Co2LaB2 (space group #139), at 6 GPa by optB88-vdW => volume 12.8 Å³ per atom
Al3Ga4Sb4As3 (space group #160) by r2SCAN => volume 26.3 Å³ per atom